Relaxed structures from a DFT study of these cases:
- an O vacancy with added NH near the interface of amorphous ZrO2 on amorphous Al2O3
- an O vacancy near the interface of amorphous ZrO2 on amorphous Al2O3

They can include metastable forms and reference structures, such as a clean host or a free molecule. Learned potentials proposed many of the starting structures, and made any amorphous part.

A periodic cell (Al52HNO157Zr40, charge +1, net moment 1 μB), relaxed in r2SCAN:
251
Lattice="11 0 0 0 11 0 0 0 23.5601" pbc="T T T"
O 0.719 4.511 0.105
Zr 0.024 6.539 0.182
Zr 1.126 9.475 0.306
Zr 4.618 2.245 0.426
O 2.327 0.147 0.491
O 9.611 3.085 0.51
O 3.84 5.367 0.498
O 6.97 7.185 0.509
Zr 8.108 1.796 0.797
O 9.897 8.168 1.008
Zr 7.939 8.857 1.038
Zr 4.425 9.998 1.023
O 1.389 7.631 1.446
O 4.327 7.739 1.427
O 8.513 10.915 1.384
O 0.852 1.925 1.619
O 7.456 4.944 1.578
O 6.23 9.771 1.777
Zr 5.407 5.746 1.898
O 4.311 1.037 1.984
O 5.001 3.639 2.025
O 10.21 5.758 2.087
Zr 10.997 3.777 2.151
O 0.596 9.951 2.247
O 6.944 1.623 2.574
O 3.193 9.816 2.644
Zr 2.023 0.588 2.741
Zr 10.658 8.149 2.929
O 1.666 4.292 2.994
O 8.482 8.965 3.097
Zr 2.983 7.872 3.237
Zr 8.347 5.344 3.376
O 3.964 6.1 3.376
O 6.695 6.695 3.353
Zr 7.41 10.778 3.369
Zr 5.176 2.34 3.6
O 9.533 3.58 3.615
O 1.23 7.025 3.955
O 3.304 1.532 4.125
O 6.986 3.942 4.213
O 8.998 0.685 4.282
O 9.46 6.977 4.322
O 0.947 0.753 4.441
O 6.11 9.637 4.499
Zr 2.702 4.888 4.558
O 4.434 3.863 4.723
O 0.01 9.039 4.813
Zr 7.508 7.953 4.875
Zr 8.362 2.511 5.057
O 3.468 8.403 5.109
O 6.437 1.524 5.191
Zr 10.402 10.807 5.54
O 1.742 3.355 5.592
O 7.587 6.007 5.699
O 8.608 9.489 5.744
Zr 0.135 7.147 5.786
Zr 2.328 1.393 5.962
Zr 5.887 4.764 5.97
O 1.713 5.848 6.121
Zr 4.801 9.446 6.16
O 10.092 1.995 6.29
O 4.149 0.419 6.397
O 10.246 5.395 6.441
O 4.24 5.934 6.447
O 6.475 8.298 6.64
O 7.773 3.52 6.724
O 1.312 10.828 6.737
O 4.925 3.284 7.19
Zr 0.739 4.112 7.203
Zr 5.834 1.417 7.384
O 1.062 8.033 7.384
O 7.838 0.76 7.533
Zr 8.5 5.344 7.597
O 9.973 10.447 7.61
Zr 2.919 6.862 7.652
Zr 7.884 9.536 7.658
O 1.68 2.331 7.906
O 8.98 7.514 7.915
O 6.45 5.366 7.968
O 3.745 8.732 7.962
O 5.875 10.343 7.98
Zr 9.548 1.596 8.24
O 10.043 3.736 8.434
Zr 0.79 9.841 8.423
O 1.589 5.411 8.529
Zr 5.146 4.259 8.998
O 4.182 1.095 9.094
O 6.298 2.459 9.143
O 4.088 6.077 9.381
O 0.055 0.768 9.511
Zr 4.355 10.058 9.512
O 8.613 5.565 9.645
O 8.469 9.484 9.655
O 2.252 10.504 9.713
Zr 2.197 1.769 9.824
O 3.292 3.636 9.797
Zr 9.467 7.492 9.954
O 0.096 8.732 10.048
O 8.953 2.151 10.115
O 5.808 8.494 10.18
O 2.265 7.386 10.318
Zr 2.138 5.289 10.485
O 0.88 3.626 10.641
Zr 9.642 4.026 10.611
Zr 5.424 1.849 10.857
O 5.772 10.917 10.872
O 5.679 4.033 11.038
Zr 4.38 7.317 11.023
O 10.71 6.038 11.08
H 6.755 6.15 11.301
Zr 7.29 9.636 11.28
Zr 10.175 0.807 11.438
O 3.63 9.165 11.415
O 3.578 1.641 11.492
O 8.449 7.832 11.64
Zr 1.538 8.935 11.608
O 1.231 1.361 11.812
O 8.197 0.385 11.983
N 6.257 6.613 12.075
O 8.323 4.379 12.194
O 3.283 5.904 12.189
O 10.18 2.683 12.268
O 10.904 10.06 12.327
Al 0.882 3.123 12.388
Al 6.649 4.023 12.449
O 6.387 2.256 12.855
Al 10.829 6.255 12.854
Al 2.689 1.185 12.957
O 1.17 7.447 13.032
O 0.715 4.756 13.192
Al 7.633 7.317 13.215
O 7.045 9.083 13.252
O 2.091 10.43 13.427
Al 8.145 1.352 13.525
O 2.212 2.869 13.567
O 9.186 6.302 13.703
O 4.23 0.634 13.814
Al 2.809 6.574 13.806
O 9.803 0.726 13.904
O 6.679 4.66 14.077
O 3.598 8.189 14.112
Al 0.299 10.659 14.075
Al 8.492 4.601 14.203
Al 5.575 1.582 14.35
Al 3.583 10.003 14.436
O 8.638 2.834 14.463
O 4.421 5.887 14.645
O 6.98 0.533 14.654
Al 1.532 4.074 14.841
O 6.81 7.269 14.944
Al 6.861 9.768 14.865
O 0.855 1.186 15.078
Al 10.226 2.12 15.101
O 1.977 5.816 15.242
Al 4.945 7.555 15.185
Al 5.434 4.656 15.321
O 5.199 9.498 15.441
O 10.803 9.638 15.423
O 5.22 2.857 15.532
O 10.817 3.851 15.474
O 8.208 9.215 15.861
O 8.446 5.21 15.993
O 3.051 10.773 15.956
Al 8.201 7.354 16.135
Al 2.177 1.317 16.234
O 2.373 3.176 16.174
O 9.968 7.097 16.412
O 9.651 1.237 16.521
Al 10.241 5.196 16.629
Al 9.339 10.434 16.562
Al 0.056 8.459 16.711
O 4.326 7.37 16.841
Al 2.259 6.25 16.986
O 5.859 4.902 17.068
Al 4.338 10.307 17.18
Al 5.495 2.419 17.308
O 1.633 7.922 17.341
O 5.283 0.746 17.398
O 7.239 2.856 17.537
Al 7.643 4.661 17.522
O 0.709 5.521 17.55
O 7.351 7.166 17.695
Al 8.512 1.674 17.758
O 10.343 9.696 17.839
O 8.017 10.998 17.804
O 2.451 1.531 17.94
Al 2.516 3.376 17.962
Al 5.606 7.631 18.004
O 9.571 4.369 18.117
O 3.176 5.176 18.067
O 5.537 9.357 18.203
O 2.976 10.071 18.405
O 4.38 3.155 18.559
Al 4.879 4.972 18.623
Al 2.129 8.658 18.879
Al 6.896 10.24 18.887
O 1.141 3.553 19.13
Al 0.131 5.061 19.233
O 9.138 2.052 19.33
O 7.608 5.122 19.265
O 5.295 6.577 19.348
Al 10.673 10.371 19.444
Al 2.651 0.509 19.452
Al 8.027 6.963 19.45
O 0.828 0.631 19.749
O 9.757 6.843 19.652
O 7.682 8.853 19.676
Al 8.8 3.832 19.781
O 0.68 8.983 19.854
O 1.111 6.226 20.225
O 3.038 7.913 20.169
O 6.677 0.428 20.258
Al 0.949 2.312 20.376
O 5.314 4.415 20.421
O 2.707 2.009 20.47
Al 3.938 3.215 20.582
Al 0.005 7.555 20.622
O 9.42 10.771 20.588
Al 8.245 1.269 20.707
O 10.238 4.236 20.739
O 3.716 10.65 20.766
O 7.807 3.023 21.037
Al 2.686 6.311 21.02
Al 5.752 6.055 21.121
O 7.274 6.969 21.155
Al 3.953 8.906 21.347
Al 5.257 0.297 21.437
O 2.961 4.538 21.356
Al 7.226 8.703 21.37
O 5.029 2.218 21.59
O 5.645 9.374 21.66
Al 6.351 3.443 21.823
O 4.374 6.942 21.892
O 0.411 2.403 22.085
O 0.083 8.077 22.326
Al 9.469 10.614 22.343
O 8.418 1.008 22.484
Al 10.326 3.853 22.544
O 6.399 5.053 22.535
O 8.338 9.281 22.599
O 2.015 6.401 22.74
O 9.392 5.501 22.933
O 3.142 8.889 23.034
Al 2.494 4.55 23.128
O 0.024 10.947 23.051
O 5.11 0.349 23.223
O 2.746 2.777 23.43
Al 1.26 1.532 23.45
O 6.553 2.712 23.496
Al 7.725 5.683 23.505
Al 3.516 7.087 23.515

A periodic cell (Al52HNO157Zr40, charge +2), relaxed in r2SCAN:
251
Lattice="11 0 0 0 11 0 0 0 23.5601" pbc="T T T"
O 0.712 4.51 0.11
Zr 0.018 6.537 0.179
Zr 1.117 9.468 0.301
Zr 4.613 2.242 0.422
O 2.32 0.14 0.514
O 9.604 3.085 0.51
O 3.841 5.364 0.498
O 6.955 7.172 0.543
Zr 8.104 1.793 0.787
O 9.882 8.168 1
Zr 7.927 8.86 1.014
Zr 4.412 9.998 1.035
O 4.307 7.739 1.441
O 8.506 10.91 1.391
O 1.37 7.634 1.451
O 0.841 1.915 1.63
O 7.447 4.928 1.575
O 6.223 9.77 1.775
Zr 5.396 5.746 1.899
O 4.316 1.03 1.991
O 4.999 3.635 2.038
Zr 10.988 3.77 2.142
O 10.188 5.748 2.089
O 0.589 9.95 2.259
O 6.955 1.618 2.582
Zr 2.021 0.584 2.745
O 3.2 9.814 2.692
Zr 10.636 8.164 2.919
O 1.653 4.281 3.004
O 8.468 8.95 3.097
Zr 2.962 7.866 3.256
Zr 8.344 5.322 3.351
O 3.942 6.091 3.378
O 6.682 6.656 3.384
Zr 7.406 10.762 3.361
Zr 5.189 2.333 3.592
O 9.527 3.561 3.611
O 1.191 7.045 3.946
O 3.284 1.578 4.104
O 6.987 3.925 4.227
O 9.005 0.662 4.292
O 9.426 6.96 4.33
O 0.98 0.73 4.491
O 6.101 9.592 4.484
Zr 2.705 4.862 4.552
O 4.442 3.842 4.738
O 10.976 9.037 4.821
Zr 7.485 7.925 4.881
Zr 8.357 2.497 5.057
O 6.472 1.49 5.2
O 3.443 8.319 5.177
Zr 10.405 10.805 5.532
O 1.747 3.346 5.62
O 7.544 5.99 5.768
Zr 0.08 7.125 5.763
O 8.586 9.476 5.78
Zr 2.389 1.411 5.959
Zr 5.879 4.709 5.995
O 1.665 5.835 6.079
Zr 4.809 9.437 6.141
O 4.213 0.412 6.297
O 10.075 1.99 6.309
O 10.192 5.367 6.445
O 4.212 5.872 6.454
O 7.708 3.488 6.74
O 6.465 8.276 6.652
O 1.445 10.803 6.775
O 4.888 3.214 7.208
Zr 0.687 4.1 7.193
Zr 5.847 1.374 7.407
O 1.003 8.037 7.357
Zr 2.897 6.887 7.539
O 7.87 0.718 7.647
Zr 8.446 5.302 7.616
O 10.057 10.419 7.589
Zr 7.906 9.486 7.677
O 1.594 2.32 7.928
O 8.951 7.468 7.938
O 5.875 10.312 7.948
O 6.384 5.308 8.05
O 3.682 8.759 7.953
Zr 9.604 1.548 8.266
Zr 0.908 9.86 8.374
O 9.984 3.734 8.452
O 1.511 5.469 8.49
O 4.054 0.998 8.924
Zr 5.065 4.163 9.025
O 6.231 2.416 9.22
O 3.9 6.192 9.414
O 0.091 0.678 9.544
Zr 4.379 10.029 9.507
O 8.567 5.566 9.696
O 8.686 9.453 9.673
Zr 2.269 1.735 9.792
O 3.184 3.694 9.771
O 2.26 10.428 9.863
Zr 9.46 7.385 9.961
O 1.687 7.667 10.086
O 0.4 8.381 10.098
O 5.977 8.467 10.086
O 9.009 2.104 10.151
Zr 2.025 5.315 10.422
O 0.86 3.642 10.632
Zr 9.619 3.996 10.655
O 5.831 10.886 10.781
Zr 4.719 7.192 11.025
Zr 5.666 1.849 11.091
O 5.562 4.013 11.069
O 10.733 5.984 11.079
H 6.975 6.481 11.207
Zr 7.394 9.654 11.24
O 3.739 8.936 11.324
O 3.737 1.645 11.45
Zr 10.229 0.852 11.477
O 8.595 7.873 11.669
O 1.337 1.41 11.802
Zr 1.684 9.024 11.809
O 8.236 0.398 11.977
O 3.16 6.151 12.031
N 6.411 6.453 12.068
O 8.291 4.327 12.187
O 10.25 2.723 12.305
O 0.006 10.089 12.299
Al 0.958 3.159 12.384
Al 6.56 4.62 12.352
Al 2.808 1.253 12.927
O 6.492 2.19 12.937
Al 10.822 6.25 12.869
O 1.121 7.489 13.054
O 0.809 4.799 13.181
Al 7.665 7.332 13.182
O 7.072 9.098 13.193
O 2.182 10.458 13.422
Al 8.152 1.375 13.543
O 2.303 2.912 13.559
O 9.185 6.256 13.685
O 4.309 0.639 13.797
Al 2.791 6.599 13.773
O 9.857 0.741 13.864
O 6.661 4.58 14.116
O 3.578 8.21 14.094
Al 0.343 10.698 14.098
Al 8.453 4.545 14.199
Al 5.652 1.57 14.397
O 8.687 2.816 14.503
O 4.434 5.864 14.521
Al 3.673 10.028 14.464
O 7.047 0.5 14.715
Al 1.579 4.104 14.848
Al 6.904 9.73 14.839
O 6.827 7.282 14.896
O 0.909 1.206 15.064
Al 10.271 2.133 15.104
Al 4.955 7.536 15.131
O 2.017 5.845 15.241
Al 5.396 4.614 15.319
O 5.235 9.47 15.391
O 10.854 9.643 15.407
O 10.867 3.86 15.461
O 5.209 2.796 15.598
O 8.251 9.186 15.837
O 8.46 5.213 15.981
O 3.137 10.837 15.961
Al 8.224 7.321 16.104
Al 2.216 1.357 16.235
O 2.41 3.203 16.178
O 9.996 7.091 16.381
O 9.699 1.227 16.516
Al 10.266 5.202 16.616
Al 9.338 10.429 16.565
Al 0.074 8.457 16.699
O 4.323 7.301 16.777
Al 2.304 6.273 16.99
O 5.847 4.898 17.055
O 1.65 7.935 17.346
Al 4.315 10.34 17.253
Al 5.521 2.392 17.37
O 7.261 2.862 17.536
Al 7.64 4.679 17.507
O 0.739 5.53 17.538
O 5.358 0.705 17.582
Al 8.545 1.682 17.742
O 7.349 7.144 17.654
O 8.027 0.008 17.779
O 10.355 9.688 17.826
O 2.483 1.547 17.942
Al 2.53 3.396 17.974
Al 5.598 7.595 17.955
O 9.591 4.386 18.113
O 3.189 5.179 18.086
O 5.495 9.312 18.163
O 2.937 10.089 18.414
O 4.393 3.153 18.581
Al 4.893 4.965 18.634
Al 6.819 10.298 18.818
Al 2.108 8.665 18.897
O 1.146 3.558 19.123
Al 0.139 5.063 19.215
O 9.145 2.057 19.325
O 7.604 5.128 19.252
O 5.3 6.58 19.331
Al 8.006 6.989 19.427
Al 10.663 10.379 19.432
Al 2.632 0.526 19.469
O 9.733 6.879 19.645
O 7.624 8.887 19.616
O 0.811 0.651 19.733
Al 8.798 3.84 19.772
O 0.667 8.998 19.869
O 1.094 6.236 20.225
O 3.031 7.917 20.172
O 6.665 0.434 20.256
Al 0.928 2.329 20.378
O 5.305 4.427 20.434
O 2.689 2.02 20.486
Al 3.928 3.221 20.594
Al 10.985 7.563 20.622
O 9.411 10.77 20.578
Al 8.236 1.269 20.695
O 10.242 4.232 20.733
O 3.704 10.656 20.767
O 7.801 3.026 21.027
Al 2.672 6.315 21.021
Al 5.753 6.074 21.116
O 7.264 7.004 21.137
Al 7.215 8.746 21.318
Al 5.248 0.3 21.438
O 2.947 4.543 21.361
Al 3.946 8.91 21.35
O 5.021 2.225 21.602
O 5.633 9.387 21.666
Al 6.349 3.454 21.82
O 4.368 6.949 21.892
O 0.401 2.402 22.093
O 0.081 8.079 22.331
Al 9.467 10.616 22.33
O 8.414 1.01 22.479
Al 10.318 3.853 22.539
O 6.408 5.067 22.525
O 8.325 9.286 22.58
O 2.01 6.402 22.748
O 9.388 5.502 22.932
O 3.132 8.891 23.041
Al 2.487 4.548 23.131
O 0.019 10.946 23.052
O 5.093 0.348 23.229
O 2.737 2.774 23.441
Al 1.251 1.527 23.455
O 6.548 2.72 23.499
Al 7.722 5.684 23.507
Al 3.514 7.087 23.515

A periodic cell (Al52HNO157Zr40), relaxed in r2SCAN:
251
Lattice="11 0 0 0 11 0 0 0 23.5601" pbc="T T T"
Al 3.318 7.111 0.02
O 0.739 4.482 0.1
Zr 0.064 6.528 0.116
Zr 4.639 2.262 0.42
Zr 1.155 9.447 0.352
O 2.356 0.141 0.538
O 9.644 3.079 0.484
O 3.751 5.384 0.506
O 7.155 7.228 0.516
Zr 8.148 1.82 0.804
Zr 4.523 9.97 0.962
O 10.137 8.234 1.069
Zr 8.106 8.868 1.095
O 1.71 7.54 1.19
O 4.43 7.744 1.346
O 8.611 10.955 1.45
O 7.496 4.929 1.544
O 0.876 1.896 1.636
O 6.339 9.772 1.734
Zr 5.386 5.751 1.841
O 4.405 1.083 1.992
O 5.04 3.675 1.984
O 10.307 5.806 2.078
Zr 0.04 3.763 2.154
O 0.83 9.769 2.365
O 7.05 1.697 2.635
O 3.4 9.876 2.626
Zr 2.106 0.564 2.737
Zr 10.793 7.895 3.04
O 1.65 4.25 3.069
Zr 3.103 7.91 3.15
O 8.532 8.972 3.174
O 6.724 6.67 3.335
Zr 7.437 10.812 3.337
Zr 8.314 5.284 3.35
O 4.04 6.115 3.354
O 9.499 3.509 3.549
Zr 5.165 2.42 3.614
O 1.462 6.915 3.717
O 3.269 1.606 4.095
O 6.971 3.976 4.26
O 9.43 6.868 4.314
O 0.952 0.751 4.454
O 8.929 0.533 4.578
Zr 2.583 5.114 4.609
O 6.248 9.686 4.553
O 4.366 3.944 4.679
Zr 7.459 7.935 4.866
O 0.124 8.85 4.862
O 3.556 8.447 5.023
Zr 8.326 2.508 5.109
O 6.376 1.572 5.193
Zr 10.562 10.641 5.505
O 1.804 3.476 5.646
O 7.421 6.056 5.83
Zr 2.332 1.475 5.967
Zr 5.708 4.801 6.001
O 8.908 8.939 6.001
O 1.348 6.015 6.122
Zr 10.54 7.211 6.216
Zr 4.749 9.478 6.196
O 4.128 0.454 6.264
O 10.066 2.293 6.347
O 9.956 5.195 6.305
O 3.97 5.934 6.412
O 6.469 8.395 6.671
O 7.551 3.47 6.754
O 1.34 10.861 6.751
Zr 0.554 4.133 7.111
O 4.744 3.284 7.193
Zr 5.74 1.472 7.377
O 7.825 0.85 7.494
O 0.904 8.142 7.491
Zr 8.306 5.217 7.64
Zr 7.825 9.739 7.6
O 9.964 10.575 7.554
Zr 2.671 6.912 7.693
O 1.449 2.361 7.9
O 3.645 8.789 7.922
O 5.817 10.44 7.935
O 6.27 5.326 8.031
O 9.34 7.106 7.951
Zr 9.575 1.661 8.237
O 9.834 3.888 8.545
O 1.444 5.385 8.492
Zr 0.793 9.938 8.488
O 3.895 1.019 8.837
Zr 4.949 4.177 9.059
O 6.13 2.414 9.206
O 3.973 6.053 9.401
O 0.035 0.78 9.526
O 8.357 9.33 9.47
Zr 4.298 10.05 9.542
Zr 2.217 1.798 9.761
O 3.105 3.665 9.815
O 8.271 5.604 9.818
O 2.197 10.433 9.886
Zr 9.556 7.537 9.996
O 5.78 8.553 10.047
O 8.914 2.118 10.12
O 2.032 7.438 10.12
O 10.975 8.907 10.095
H 7.483 5.873 10.337
Zr 2.005 5.412 10.474
O 0.735 3.737 10.668
Zr 9.562 3.968 10.716
O 5.807 10.961 10.692
Zr 5.652 1.894 11.137
O 5.548 4.012 11.088
O 10.614 6.075 11.088
Zr 4.624 7.191 11.055
Zr 7.229 9.604 11.204
O 3.726 1.614 11.434
O 3.682 9.036 11.416
Zr 10.204 0.774 11.473
Zr 1.599 8.93 11.57
O 8.553 7.954 11.653
O 1.301 1.441 11.757
O 8.224 0.314 11.947
O 3.172 6.003 12.139
N 6.248 6.573 12.055
O 8.213 4.365 12.208
O 10.166 2.66 12.285
Al 6.473 4.809 12.329
O 10.994 10.098 12.342
Al 0.881 3.157 12.368
Al 2.766 1.226 12.896
Al 10.757 6.277 12.889
O 6.504 2.107 12.963
O 1.111 7.457 13.022
Al 7.554 7.351 13.111
O 0.652 4.769 13.205
O 6.954 9.126 13.183
O 2.15 10.48 13.406
Al 8.137 1.324 13.537
O 2.232 2.906 13.537
O 9.1 6.295 13.684
O 4.285 0.643 13.802
Al 2.751 6.611 13.785
O 9.829 0.714 13.889
O 6.602 4.59 14.093
Al 0.357 10.671 14.083
Al 8.388 4.532 14.159
O 3.552 8.198 14.159
Al 5.646 1.529 14.42
Al 3.609 10.023 14.428
O 8.662 2.805 14.491
O 4.379 5.854 14.638
O 7.046 0.464 14.751
Al 1.534 4.081 14.831
O 6.782 7.323 14.915
Al 6.871 9.69 14.857
O 0.877 1.196 15.083
Al 10.238 2.107 15.108
O 1.954 5.827 15.228
Al 4.921 7.523 15.167
Al 5.375 4.601 15.329
O 10.848 9.63 15.412
O 10.849 3.815 15.495
O 5.198 9.494 15.457
O 5.211 2.792 15.596
O 8.251 9.165 15.828
O 3.103 10.817 15.946
O 8.438 5.198 15.97
Al 8.215 7.296 16.077
Al 2.214 1.341 16.216
O 2.41 3.196 16.16
O 9.993 7.061 16.373
O 9.671 1.206 16.526
Al 9.343 10.405 16.544
Al 10.255 5.173 16.6
Al 0.067 8.433 16.686
O 4.326 7.331 16.836
Al 2.284 6.24 16.971
O 5.857 4.883 17.067
Al 4.371 10.291 17.168
O 1.641 7.902 17.326
Al 5.515 2.386 17.356
O 5.321 0.713 17.515
O 7.257 2.839 17.546
Al 7.648 4.651 17.504
O 0.737 5.484 17.521
O 7.37 7.147 17.668
Al 8.523 1.643 17.754
O 10.349 9.662 17.822
O 8.035 10.963 17.807
O 2.497 1.542 17.925
Al 2.536 3.383 17.952
Al 5.624 7.602 17.98
O 9.593 4.361 18.105
O 3.202 5.167 18.071
O 5.55 9.32 18.194
O 2.986 10.058 18.369
O 4.407 3.153 18.596
Al 4.91 4.969 18.636
Al 2.15 8.643 18.855
Al 6.891 10.228 18.886
O 1.167 3.525 19.124
Al 0.156 5.028 19.196
O 7.621 5.109 19.248
O 9.138 2.045 19.327
Al 2.693 0.489 19.423
O 5.328 6.574 19.354
Al 8.015 6.955 19.448
Al 10.698 10.356 19.416
O 9.744 6.852 19.642
O 0.861 0.613 19.714
O 7.662 8.837 19.705
Al 8.818 3.829 19.768
O 0.707 8.975 19.834
O 1.135 6.228 20.133
O 3.075 7.9 20.129
O 6.709 0.412 20.272
Al 0.994 2.28 20.367
O 5.355 4.422 20.444
O 2.747 1.971 20.468
Al 3.978 3.188 20.552
Al 0.021 7.538 20.579
O 9.458 10.769 20.575
Al 8.268 1.266 20.718
O 10.265 4.232 20.72
O 3.773 10.616 20.727
Al 2.708 6.289 20.956
O 7.845 3.036 21.059
Al 5.731 6.071 21.163
O 7.284 6.944 21.185
O 2.985 4.506 21.301
Al 3.983 8.864 21.347
Al 5.283 0.287 21.428
Al 7.26 8.686 21.419
O 5.071 2.213 21.572
O 5.671 9.354 21.725
Al 6.373 3.458 21.827
O 4.335 6.939 21.91
O 0.438 2.379 22.069
O 0.062 8.055 22.284
Al 9.527 10.613 22.324
O 8.459 0.995 22.493
Al 10.355 3.833 22.521
O 6.372 5.065 22.594
O 1.963 6.331 22.607
O 8.408 9.28 22.626
O 9.427 5.483 22.911
O 3.128 8.916 22.998
Al 2.493 4.527 23.071
O 0.063 10.939 23.074
O 5.134 0.373 23.208
O 2.76 2.757 23.407
Al 1.277 1.509 23.458
O 6.584 2.702 23.492
Al 7.765 5.69 23.482
